Calculations on Sc6AlSn2 (space group P-62m, hexagonal) with DFT-r2SCAN yield a resistivity times mean free path along worst axis of 71.2 ×10⁻¹⁶ Ω m² and a spin polarisation of current of 83 %.

Calculations on Th2RhB10 (space group Pbam, orthorhombic) with DFT-r2SCAN yield a resistivity times mean free path along worst axis of 34.3 ×10⁻¹⁶ Ω m².

With DFT-r2SCAN, we obtain for Y12Cu5Bi (space group Immm, orthorhombic) a resistivity times mean free path along worst axis of 44.5 ×10⁻¹⁶ Ω m² and a spin polarisation of current of 16 %.

With DFT-r2SCAN, we obtain for La8Ga2Sb (space group C2/m, monoclinic) a resistivity times mean free path along worst axis of 33.3 ×10⁻¹⁶ Ω m².

Calculations on Sr3Pd6Sb5 (space group Pmmn) with DFT-r2SCAN yield a resistivity times mean free path along worst axis of 74.6 ×10⁻¹⁶ Ω m².

With DFT-r2SCAN, we obtain for Ca2Co17 (space group R-3m, rhombohedral) a resistivity times mean free path along worst axis of 17.1 ×10⁻¹⁶ Ω m² and a spin polarisation of current of 89 %.

With DFT-r2SCAN, we obtain for Sc2Rh4ZnIn (space group R-3m) a resistivity times mean free path along worst axis of 17.6 ×10⁻¹⁶ Ω m².

Calculations on In2Nb3Se4S2 (space group P-6m2, hexagonal) with r2SCAN+rVV10 yield a resistivity times mean free path along worst axis of 115 ×10⁻¹⁶ Ω m².

Calculations on SrCaAuSi3 (space group Fmmm, orthorhombic) with DFT-r2SCAN yield a resistivity times mean free path along worst axis of 121 ×10⁻¹⁶ Ω m².

With DFT-r2SCAN, we obtain for CaMg2Al9 (space group R-3m, rhombohedral) a resistivity times mean free path along worst axis of 12.3 ×10⁻¹⁶ Ω m².

With DFT-r2SCAN, we obtain for Zn3Al2 (space group R-3m, rhombohedral) a resistivity times mean free path along worst axis of 9.20 ×10⁻¹⁶ Ω m².

With DFT-r2SCAN, we obtain for MgCuAu6 (space group P4/mmm, tetragonal) a resistivity times mean free path along worst axis of 10.2 ×10⁻¹⁶ Ω m².

With DFT-r2SCAN, we obtain for Nb4CAs2 (space group Pbam, orthorhombic) a resistivity times mean free path along worst axis of 23.4 ×10⁻¹⁶ Ω m².

Calculations on In2As (space group P-3m1, trigonal) with r2SCAN+rVV10 yield a resistivity times mean free path along worst axis of 20.3 ×10⁻¹⁶ Ω m².

Calculations on Sc13Hf3 (space group Amm2, orthorhombic) with DFT-r2SCAN yield a resistivity times mean free path along worst axis of 43.4 ×10⁻¹⁶ Ω m² and a spin polarisation of current of 60 %.

Calculations on SrCa11 (space group P6/mmm, hexagonal) with DFT-r2SCAN yield a resistivity times mean free path along worst axis of 44.5 ×10⁻¹⁶ Ω m² and a spin polarisation of current of 21 %.

With DFT-r2SCAN, we obtain for Mg2HfIr3 (space group Cmmm, orthorhombic) a resistivity times mean free path along worst axis of 14.8 ×10⁻¹⁶ Ω m².

Calculations on Sc2MgIn (space group Pmmm, orthorhombic) with DFT-r2SCAN yield a resistivity times mean free path along worst axis of 24.7 ×10⁻¹⁶ Ω m².

With DFT-r2SCAN, we obtain for Zr3Cu2Zn (space group P4/mmm, tetragonal) a resistivity times mean free path along worst axis of 22.2 ×10⁻¹⁶ Ω m² and a spin polarisation of current of -6 %.

With DFT-r2SCAN, we obtain for SrNiAuP (space group P4/nmm, tetragonal) a resistivity times mean free path along worst axis of 79.3 ×10⁻¹⁶ Ω m².

With DFT-r2SCAN, we obtain for BiRh2Se2 (space group P21/m, monoclinic) a resistivity times mean free path along worst axis of 43.2 ×10⁻¹⁶ Ω m².

Calculations on V2InC (space group P63/mmc, hexagonal) with DFT-r2SCAN yield a resistivity times mean free path along worst axis of 18.1 ×10⁻¹⁶ Ω m².

With DFT-r2SCAN, we obtain for La8NiRh5 (space group I-4, tetragonal) a resistivity times mean free path along worst axis of 32.2 ×10⁻¹⁶ Ω m².

With DFT-r2SCAN, we obtain for YbPt (space group Pnma, orthorhombic) a resistivity times mean free path along worst axis of 33.8 ×10⁻¹⁶ Ω m².